First-principles data

## MgZn₅STe₂Se₃ (Pm, no. 6)
DFT-LDA results
remark: doubtful: it includes the strain energy of another functional's geometry
mixing energy relative to MgZn₅SSe₅ and MgZn₅STe₅ in the Pm structure: 3.084 meV/atom